DFT results

AgMo (space group Cmmm); LDA; E$_f$: 0.44 eV atom⁻¹